We ran r2SCAN+rVV10 on W3Te2S4 (P3m1, No. 156) and found that its formation energy is -0.6 eV atom⁻¹.

When Rb2MgGeCl6 (Fm-3m, No. 225) is calculated with r2SCAN+rVV10, the formation energy is -1.9 eV atom⁻¹.

We ran DFT (r2SCAN) on Sr3Al (Cmcm, No. 63) and found that its formation energy is -0.1 eV atom⁻¹.

We ran DFT (r2SCAN) on CeIrSn (P-62m, No. 189) and found that its formation energy is -0.9 eV atom⁻¹.

We ran DFT (r2SCAN) on Cu2PdO4 (P-1, No. 2) and found that its formation energy is -0.6 eV atom⁻¹.

When K2LaPmTe4 (P2/m, No. 10) is calculated with r2SCAN+rVV10, the formation energy is -1.7 eV atom⁻¹.

We ran DFT (r2SCAN) on Rh4Zn3As (P4/mmm, No. 123) and found that its formation energy is -0.5 eV atom⁻¹.

We ran DFT (r2SCAN) on K3Ba2CeO6 (C2/m, No. 12) and found that its formation energy is -2.4 eV atom⁻¹.